Calculated properties

According to r2SCAN+U, Ni3OF5 (space group Pm) has an average Ni Bader charge of 1.51 e, an average O Bader charge of -0.77 e and an average F Bader charge of -0.75 e.